DFT results

HSE06+SOC run on intermetallic CaCdPb (No. 189), conduction-band electrons finished: thermoelectric power (TEP) at room temperature with doping of 1e+18 per cubic centimetre = -29 μV K⁻¹, thermoelectric power (TEP) at room temperature with doping of 1e+19 per cubic centimetre = -29 μV K⁻¹, thermoelectric power (TEP) at room temperature with doping of 1e+20 per cubic centimetre = -26 μV K⁻¹, thermoelectric power (TEP) at room temperature with doping of 1e+21 per cubic centimetre = -11 μV K⁻¹